outward transport of nitrogen atoms at the TaSi<sub>2</sub> (10-12) facet terminated by silicon, the most weakly bound atom of an adsorbed layer of 9.8 N atoms/nm² (10 per cell), with the others left on the surface, from its most stable site up to 2.15 Å deep to that on the surface
functional: rev-vdW-DF2
remark: not checked against measurements; the layer reconstructs the surface, and other reconstructions may be lower; metastable, as a structure with a displaced host atom lies lower; a lower minimum on the inner side makes the barrier from there higher; the saddle leads to a state with a displaced host atom
rate prefactor ν at 300 °C: 9.8e+12 s⁻¹